First-principles data

* monoclinic hafnium oxide (space group P21/c, no. 14), carbon–indium defect pair (CO–InHf), charge 0, at a 3-fold site of O, C1 symmetry, atom: the defect's C, with 1 O, 1 In and 2 Hf as neighbours: r2SCAN meta-GGA largest wavenumber from the one-atom partial Hessian (rest of the lattice frozen) 749 cm-1, single-atom vibrational frequency along the axis of intermediate stiffness with all other atoms frozen 571 cm-1, Einstein wavenumber along the softest principal axis (all other atoms fixed) 411 cm-1
* diamond cubic silicon, gold–nitrogen defect pair (AuSi–NSi), charge -1, Cs symmetry, atom: the defect's N, with 3 Si as neighbours: r2SCAN meta-GGA largest wavenumber from the one-atom partial Hessian (rest of the lattice frozen) 596 cm-1, single-atom vibrational frequency along the axis of intermediate stiffness with all other atoms frozen 593 cm-1, Einstein wavenumber along the softest principal axis (all other atoms fixed) 327 cm-1
* α-quartz SiO2 (space group P3221), interstitial F, charge 0, C1 symmetry, atom: the defect's F, with 1 Si as neighbours: HSE06 at r2SCAN's lattice largest wavenumber from the one-atom partial Hessian (rest of the lattice frozen) 695 cm-1
* β-silicon nitride (space group P63/m, no. 176), nitrogen self-interstitial (N_i), charge -3, C3h symmetry, atom: the defect's N, with 3 Si as neighbours: r2SCAN meta-GGA largest wavenumber from the one-atom partial Hessian (rest of the lattice frozen) 895 cm-1, single-atom vibrational frequency along the axis of intermediate stiffness with all other atoms frozen 894 cm-1, Einstein wavenumber along the softest principal axis (all other atoms fixed) 426 cm-1
* 4H-silicon carbide, carbon–oxygen defect pair (C_i–O_i), 4H polytype, charge +1, Cs symmetry, atom: the defect's O, with 1 C and 2 Si as neighbours: r2SCAN meta-GGA largest wavenumber from the one-atom partial Hessian (rest of the lattice frozen) 962 cm-1, single-atom vibrational frequency along the axis of intermediate stiffness with all other atoms frozen 680 cm-1, Einstein wavenumber along the softest principal axis (all other atoms fixed) 308 cm-1
* θ-alumina (space group C2/m, no. 12), hafnium–silicon defect pair (HfAl–SiAl), charge -1, Cs symmetry, atom: the defect's Si, with 4 O as neighbours: HSE06 at r2SCAN's lattice largest wavenumber from the one-atom partial Hessian (rest of the lattice frozen) 527 cm-1
* baddeleyite (zirconia), niobium–hydrogen defect pair (Nb_Zr–H_i), charge -1, C1 symmetry, atom: the defect's H, with 1 Nb, 3 O and 1 Zr as neighbours: r2SCAN meta-GGA largest wavenumber from the one-atom partial Hessian (rest of the lattice frozen) 1720 cm-1, single-atom vibrational frequency along the axis of intermediate stiffness with all other atoms frozen 1199 cm-1, Einstein wavenumber along the softest principal axis (all other atoms fixed) 904 cm-1
* beta-gallium oxide (space group C2/m, no. 12), hafnium–hydrogen defect pair (Hf_Ga–H_i), charge 0, at a 6-fold site of Ga, Cs symmetry, atom: the defect's H, with 2 Ga, 1 Hf and 4 O as neighbours: r2SCAN meta-GGA largest wavenumber from the one-atom partial Hessian (rest of the lattice frozen) 1508 cm-1, single-atom vibrational frequency along the axis of intermediate stiffness with all other atoms frozen 1261 cm-1, Einstein wavenumber along the softest principal axis (all other atoms fixed) 1123 cm-1